First-principles data

DFT (r2SCAN) predicts that Rb2OsO2F4 [C2/m] (remark: doubtful) has a theoretical widest gap near the Fermi level of 2.093 eV.
hybrid DFT (HSE06) predicts that Cs6Na3Ir3OCl17 [P1] has a theoretical widest gap near the Fermi level of 2.179 eV, a theoretical gap between filled and empty levels of 2.179 eV and a largest spin moment on one atom of 0.549 μB.
hybrid DFT (HSE06) gives a neutral S-on-Te antisite (site 1 of 6) in Mg2Zn5STe6 [R3m] (42-atom cell) (remark: doubtful: the cells may differ in a second way, such as a distortion that only some of them made, so their differences needn't come from the stated change) a theoretical widest gap near the Fermi level of 1.789 eV and a theoretical gap between filled and empty levels of 1.789 eV.
hybrid DFT (HSE06) gives mercury replacing zinc in Ba<sub>2</sub>ZnBi<sub>2</sub> [C2/c] (on 1 of 6 sublattice sites) a theoretical widest gap near the Fermi level of 0.447 eV and a theoretical gap between filled and empty levels of 0.447 eV.
DFT (r2SCAN) gives Ga<sub>2</sub>Si<sub>2</sub>O<sub>7</sub> [C2/m] a theoretical widest gap near the Fermi level of 4.558 eV and a theoretical gap between filled and empty levels of 4.558 eV.
hybrid DFT (HSE06) gives a neutral P vacancy (site 1 of 4) in PbP2O6 [P21/c] (72-atom cell) a theoretical widest gap near the Fermi level of 2.912 eV, a theoretical gap between filled and empty levels of 2.912 eV, a net spin moment of the cell of 1 μB and a largest spin moment on one atom of 0.399 μB.
hybrid DFT (HSE06) gives zinc replacing lithium in FrLiWO<sub>4</sub> [I-4] (on 1 of 4 sublattice sites) a theoretical widest gap near the Fermi level of 5.658 eV and a theoretical gap between filled and empty levels of 0.000 eV.
hybrid DFT (HSE06) gives In<sub>3</sub>Al<sub>3</sub>PAs<sub>5</sub> [R3] a theoretical widest gap near the Fermi level of 1.603 eV and a theoretical gap between filled and empty levels of 1.603 eV.